According to HSE06, C5H3CuN5O2 in C2/c has a largest unsigned sphere-projected magnetic moment among copper sites of 0.74 μ_B. At the HSE06 level, CeGdCl3 in C2/m shows a largest unsigned sphere-projected magnetic moment among gadolinium sites of 7.08 μ_B and a largest unsigned sphere-projected magnetic moment among cerium sites of 1.02 μ_B. At the HSE06 level, BaFeBr4 in I4122 shows a largest unsigned sphere-projected magnetic moment among iron sites of 3.55 μ_B. At the HSE06 level, Rb2NaHgF6 in I4/m shows a largest unsigned sphere-projected magnetic moment among mercury sites of 0.37 μ_B and a largest unsigned sphere-projected magnetic moment among fluorine sites of 0.17 μ_B. At the HSE06 level, BaSrCuO3 in C2/m shows a largest unsigned sphere-projected magnetic moment among copper sites of 0.62 μ_B. According to HSE06, Ba2Ti2O5 in Imma has a largest unsigned sphere-projected magnetic moment among titanium sites of 0.62 μ_B. At the HSE06 level, MnTe6O13 in R-3 shows a largest unsigned sphere-projected magnetic moment among manganese sites of 4.24 μ_B. According to HSE06, Ba3InGa2O8 in C2/m has a largest unsigned sphere-projected magnetic moment among oxygen sites of 0.43 μ_B.